## ordered KNi2Te0.5Se1.5 (Amm2, No. 38)
r²SCAN results
mean atomic volume: 21.1 Å^3/atom